At the HSE06 level, SrCaCdF6 (P-6) shows a computed band gap of 7.3 eV.
According to HSE06, InGa6Se10 (R32) has a computed band gap of 2.4 eV.
According to HSE06, SrMgS2 (R-3m) has a computed band gap of 3.6 eV.
According to HSEsol, chalcopyrite CuGaTe2 (I-42d) has a computed band gap of 1.4 eV. When CuGaTe2 (I-42d) is measured, the band gap is 1.23 eV (chalcopyrite).
According to r²SCAN, AgInSi2O6 (C2/c) has a computed band gap of 2.5 eV.
At the r²SCAN level, RbSr3Ge2Ta2O12 (Pn-3m) shows a computed band gap of 0.0 eV.
At the HSE06 level, H2Si4C4O (R-3m) shows a computed band gap of 4.2 eV.
At the r²SCANh level, ordered Ge0.5Si0.5S2 (I-4) shows a computed band gap of 3.5 eV.
According to r²SCANh, AgIn8GaAl6O24 (P3m1) has a computed band gap of 1.4 eV.
At the HSE06 level, GdBiV5O14(PO4) (P1) shows a computed band gap of 4.0 eV.
At the r²SCAN level, Ba4RuZn (R-3m) shows a computed band gap of 0.0 eV.
According to r²SCANh, Rb31BaLaTi7O32 (P1) has a computed band gap of 3.3 eV.